Simulation summary

- monoclinic lanthanum yttrium lutetium oxide (La2YLuO6) [Cm], (0 1 0) surface, 5.7 Å thick film: DFT (PBE) conduction band minimum below the vacuum level 1.44 eV
- K2S [Fm-3m], (111) surface, 4.2 Å film: HSE06@PBE calculated Eg 2.70 eV
- orthorhombic intermetallic VPtNi [Pmmm], (1 1 0) surface, 8.5 Å thick film: r2SCAN meta-GGA (remark: doubtful: it includes the strain energy of another functional's geometry) surface energy σ 2.28 J/m^2
- rhombohedral Ta2BP [R-3m], (11-20) surface, 5.0 Å thick film: r2SCAN meta-GGA electron work function 4.53 eV